Computed values

* Cs2CeSc2Se6 in C2/m: r2SCAN+rVV10 shifted to the HSE06 gap computed absorption threshold measured from the band-gap energy 0.38 eV, direct absorption edge (α = 10 μm⁻¹) 2.51 eV, direct absorption coefficient at 589 nm 0.12 per μm, ideal PCE at 0.5 μm absorber thickness (direct transitions only) 14.0 %
* SrFe2Ga9 in P6/mmm: r²SCAN iron 3d occupation number per atom 7.0, occupied Fe 3d band center relative to the Fermi level -2.02 eV, gallium 4s occupation number per atom 1.1, occupied Ga 4s band center relative to the Fermi level -6.28 eV, gallium 4p occupation number per atom 2.1, occupied Ga 4p band center relative to the Fermi level -3.74 eV
* lanthanum lutetium oxide in Pnma: r²SCAN shear modulus of elasticity 74.7 GPa, elastic modulus 193 GPa, Poisson's ratio 0.29, density 8.21 g cm⁻³, B 154 GPa, Ranganathan–Ostoja-Starzewski anisotropy index 0.04
* Na6U2Mo4O21 in P-1: r²SCAN computed bandgap 2.47 eV
* CrAsSe3 in Pnma: r2SCAN+rVV10 centre of gravity of the occupied Se 4p states with respect to the top of the valence band -3.01 eV
* Ba2ZnCl6 in P21/c: r2SCAN+rVV10 average electron effective mass 0.77 m₀
* ordered NiIn0.5Ga2.5 in Immm: r²SCAN nickel 3d occupation number per atom 8.9, occupied Ni 3d band center relative to the Fermi level -2.28 eV, indium 5s occupation number per atom 1.2, occupied In 5s band center relative to the Fermi level -5.05 eV, indium 5p occupation number per atom 1.7, occupied In 5p band center relative to the Fermi level -3.63 eV
* Y5Si3H in P6_3/mcm: r²SCAN minimum yttrium–hydrogen bond distance d_min 2.64 Å, minimum yttrium–silicon bond distance d_min 2.88 Å
* Y5Zn4Ga in P4/mmm: r²SCAN mean Bader effective charge Q_B of Y 1.48 e, mean Bader effective charge Q_B of Zn -1.46 e, mean Bader effective charge Q_B of Ga -1.57 e
* TlIn2PaBr8 in P2/m: r2SCAN+rVV10 V/N 39.1 Å^3/atom
* Mg2Al5 in C2/c: r²SCAN imaginary part of the interband dielectric function at 0.5 eV 215, imaginary part of the interband dielectric function at 0.75 eV 120, imaginary part of the interband dielectric function at 1 eV 78, imaginary part of the interband dielectric function at 1.25 eV 60, imaginary part of the interband dielectric function at 1.5 eV 40, imaginary part of the interband dielectric function at 2 eV 17
* ilmenite-type sodium metaniobate in R-3: r²SCAN avg. Bader vol. (Na) 8.3 Å³, avg. Bader vol. (Nb) 9.3 Å³, avg. Bader vol. (O) 15.5 Å³
* Sr2Rh2Ge in C2/c: r²SCAN small-sphere absorption in water over the 400–700 nm range 20 μm²/μm³, small-sphere absorption in water over the 700–1350 nm range 5.0 μm²/μm³
* LaPd6Al in P4/mmm: r²SCAN mean Bader effective charge Q_B of La 1.47 e, mean Bader effective charge Q_B of Pd -0.52 e, mean Bader effective charge Q_B of Al 1.68 e
* CaPt4P6 in C2/c: r2SCAN shifted to the HSE06 gap computed absorption threshold measured from the band-gap energy 0.33 eV, direct absorption edge (α = 10 μm⁻¹) 1.67 eV, direct absorption coefficient at 589 nm 21 per μm, ideal PCE at 0.5 μm absorber thickness (direct transitions only) 16.5 %
* AgMgInSe3 in Cm: r2SCAN+rVV10 V/N 27.1 Å^3/atom
* CoPt in Cm: r²SCAN cobalt 3d occupation number per atom 7.6, occupied Co 3d band center relative to the Fermi level -2.85 eV, platinum 5d occupation number per atom 9.0, occupied Pt 5d band center relative to the Fermi level -3.91 eV
* Sr2IrZn3Ge4 in P-4m2: r²SCAN minimum iridium–germanium bond distance d_min 2.53 Å, minimum zinc–germanium bond distance d_min 2.53 Å, minimum strontium–zinc bond distance d_min 3.32 Å
* YIrAs in P-62m: r²SCAN ρλ along the worst axis 65.4 ×10⁻¹⁶ Ω m²
* C4H4CdN4O6 in P2_1/c: r2SCAN+rVV10 nitrogen 2p occupation number per atom 2.7, centre of gravity of the occupied N 2p states with respect to the top of the valence band -5.91 eV, hydrogen 1s occupation number per atom 0.7, centre of gravity of the occupied H 1s states with respect to the top of the valence band -6.16 eV
* SrAuAl2 in Cmcm: r²SCAN (remark: metallic, and in good metals electrons carry most of the heat) B/G 1.50, longitudinal sound velocity v_L 4.18 km s⁻¹, transverse sound velocity 2.48 km s⁻¹, average elastic wave velocity v_m 2.75 km s⁻¹, Debye temperature θ_D 288 K, κ_min 0.63 W/(m K)
* Ba2Ag2SeS2 in C2/m: r2SCAN+rVV10 CB effective mass m_e* at 13° from the a* direction 0.31 m₀, electron effective mass along b 0.33 m₀, effective mass of electrons at an angle of 13° to the crystallographic c axis 0.48 m₀
* ordered CdTe0.2S0.8 in P3m1: r2SCAN+rVV10 shear modulus of elasticity 14.9 GPa, elastic modulus 41.1 GPa, Poisson's ratio 0.38, density 5.07 g cm⁻³, B 57.1 GPa, Ranganathan–Ostoja-Starzewski anisotropy index 0.27
* CuC2NH2Br in P-1: r2SCAN+rVV10 E above hull 209 meV per atom, cohesive energy 4.46 eV atom⁻¹, density 3.29 g cm⁻³